gallium arsenide, boron–vacancy complex (B_{Ga}–V_{Ga}), charge -2, spin 1/2, about Cs symmetry, nucleus: As with 4 Ga at 2.45 to 2.48 Å, 3.97 Å from the atom with the most spin, mean of 2 alike | r2SCAN on HSE06 geometries (remark: the isotropic part lacks core polarization; in a test radical the isotropic part was over 25% off the all-electron value) | ⁷⁵As isotropic hyperfine coupling constant a_iso: 27.5 MHz | ⁷⁵As dipolar hyperfine coupling A_dip (A∥ = A_iso + 2A_dip): 17.3 MHz